Calculated properties

compound & system & theory & ¹⁴N NQCC [MHz] & Voronoi spin population of the atom [electrons] \\
\hline
β-trisilicon tetranitride & carbon-on-silicon substitution complexed with a boron-on-silicon substitution (C_Si–B_Si), charge 0, spin 1/2, about C1 symmetry, nucleus: N with 3 Si at 1.75 to 1.76 Å, 2.78 Å from the atom with the most spin & r²SCAN on HSE06 geometries & -1.86 & 0.077 \\